Computed values

According to r²SCAN, La8IrAl2 (C2/m, No. 12) has a total DOS at the Fermi energy calculated with SOC of 0.88 per eV per atom and an atomization energy per atom with SOC of 4.38 eV/atom.

According to r²SCAN, Y2Au3Sn (Pmm2, No. 25) has a total DOS at the Fermi energy calculated with SOC of 0.43 per eV per atom.

At the r²SCAN level, La2Pt15Ag2 (R-3m) shows a total DOS at the Fermi energy calculated with SOC of 0.68 per eV per atom.

At the r²SCAN level, LuPtAl (Pnma, No. 62) shows a total DOS at the Fermi energy calculated with SOC of 0.39 per eV per atom and an atomization energy per atom with SOC of 5.56 eV/atom.

According to r²SCAN, LaAu7Zn5 (Imm2) has a total DOS at the Fermi energy calculated with SOC of 0.33 per eV per atom.

At the r²SCAN level, Y5NpN6 (C2/m) shows a total DOS at the Fermi energy calculated with SOC of 0.18 per eV per atom.

At the r²SCAN+rVV10 level, Ta4MoOSe9 (R3m) shows a total DOS at the Fermi energy calculated with SOC of 0.42 per eV per atom.

At the r²SCAN+rVV10 level, LiCa2PaTe4 (P2/m, No. 10) shows a total DOS at the Fermi energy calculated with SOC of 0.32 per eV per atom.

According to r²SCAN+rVV10, Gd3SiI3 (I4_132, No. 214) has a total DOS at the Fermi energy calculated with SOC of 0.35 per eV per atom.

According to r²SCAN, Pd7SbP2 (I4/mmm) has a total DOS at the Fermi energy calculated with SOC of 0.49 per eV per atom.

According to r²SCAN, Sc10C3Bi4 (I4/mmm, No. 139) has a total DOS at the Fermi energy calculated with SOC of 0.68 per eV per atom.

According to r²SCAN+rVV10, CuAu2Br6 (P2_1/c, No. 14) has a total DOS at the Fermi energy calculated with SOC of 0.07 per eV per atom.

At the r²SCAN level, Mg3In4Sn4 (C2/m, No. 12) shows a total DOS at the Fermi energy calculated with SOC of 0.38 per eV per atom.

According to r²SCAN, CsPd2Hg (R-3m, No. 166) has a total DOS at the Fermi energy calculated with SOC of 0.29 per eV per atom.

At the r²SCAN level, Ca6Au5Bi (Cmmm, No. 65) shows a total DOS at the Fermi energy calculated with SOC of 0.38 per eV per atom.

According to r²SCAN+rVV10, Tl3Y2PaS6 (C2/m, No. 12) has a total DOS at the Fermi energy calculated with SOC of 0.47 per eV per atom.